Calculated properties

When sulfur at the selenium position (S(Se)) in Ti5Se4 [I4/m] (1 of 12 replaced) is calculated with r2SCAN meta-GGA, the density of states within about 0.4 eV of the Fermi level is 0.742 states/eV per atom.
We ran MS-PBEl on Hf3TaSiGe [Aem2] and found that its density of states within about 0.4 eV of the Fermi level is 0.404 states/eV per atom.
When Mg4YPt2 [P4_2/mnm] is calculated with r2SCAN meta-GGA, the density of states within about 0.4 eV of the Fermi level is 0.490 states/eV per atom.
We ran r2SCAN+D3(BJ)-ATM on a neutral missing niobium atom (v(Nb)) in K2NbCl6 [P4/mnc] (periodic cell with 36 atoms) and found that its density of states within about 0.4 eV of the Fermi level is 0.496 states/eV per atom.
We ran HISS on TaNb2Mo5C8 [Pm] and found that its density of states within about 0.4 eV of the Fermi level is 0.374 states/eV per atom.
We ran SCAN+rVV10 on neutral hydrogen at an interstitial site (H(i)) in Rh5GaS8 [F222] (periodic cell with 28 atoms) and found that its density of states within about 0.4 eV of the Fermi level is 0.390 states/eV per atom.
We ran r2SCAN meta-GGA on a neutral palladium-on-arsenic antisite defect (Pd(As)) in La2PdZnAs2O2 [P-4m2] (periodic cell with 32 atoms) and found that its density of states within about 0.4 eV of the Fermi level is 0.356 states/eV per atom.
We ran r2SCAN+rVV10 on bismuth at the tin position (Bi(Sn)) in SnSbAs2 [R3m] (x_Bi = 25%) and found that its density of states within about 0.4 eV of the Fermi level is 0.341 states/eV per atom.